Computed values

AM05 predicts that the (10-10) surface of Ni2AuCuSn4 (space group P-3m1) (10.5 Å film) (remark: doubtful: it includes the strain energy of another functional's geometry) has a surface energy of 1.18 J m⁻².
hybrid DFT (HSE06) predicts that the (10-10) facet of hexagonal magnesium germanide (space group P-62m, No. 189) (12.3 Å thick film) (remark: doubtful: it includes the strain energy of another functional's geometry) has a surface energy of 0.88 J m⁻².
hybrid DFT (HSE06) gives the (11-20) facet of rhombohedral CsAcS2 (cesium actinium sulfide) (space group R-3m, No. 166) (11.1 Å thick film) a surface energy of 0.59 J m⁻².
hybrid DFT (HSE06) gives the (010) facet of orthorhombic BeZn2S3 (beryllium zinc sulfide) (space group Imm2, No. 44) (11.0 Å thick film) a surface energy of 0.51 J m⁻².
DFT (r2SCAN) gives the (110) surface of Ni3Ga2Al (space group P4/mmm) (8.1 Å film) a surface energy of 1.37 J m⁻².
hybrid DFT (HSE06) predicts that the (110) facet of orthorhombic aluminium vanadate (space group Cmcm, No. 63) (4.5 Å thick film) has a surface energy of 0.69 J m⁻².
PET-OMAD-S (machine-learned potential) predicts that the (100) facet of orthorhombic Sc2Se2Te (space group Immm, No. 71) (3.9 Å thick film) has a surface energy of 0.66 J m⁻².
MACE-MPA-0 (machine-learned potential) predicts that the (100) facet of tetragonal ZrTaC2 (zirconium tantalum carbide) (space group P4/nmm, No. 129) (9.6 Å thick film) has a surface energy of 2.87 J m⁻².
DFT (r2SCAN) gives the (311) facet of body-centered cubic gold (12.2 Å thick film) a surface energy of 0.86 J m⁻². As measured, Au (fcc, Fm-3m) has a mean surface energy of 1.4 J/m².
DFT (r2SCAN) predicts that the (010) facet of orthorhombic PtPd5Cu6 intermetallic (space group Cmmm, No. 65) (6.3 Å thick film) has a surface energy of 1.68 J m⁻².
DFT (LDA) predicts that the (100) facet of orthorhombic TiVO4 (titanium vanadium oxide) (space group Pmma, No. 51) (7.6 Å thick film) (remark: doubtful: it includes the strain energy of another functional's geometry) has a surface energy of 0.90 J m⁻².
hybrid DFT (HSE06) predicts that the (010) facet of orthorhombic K2TlBr3 (potassium thallium bromide) (space group Immm, No. 71) (13.1 Å thick film) has a surface energy of 0.09 J m⁻².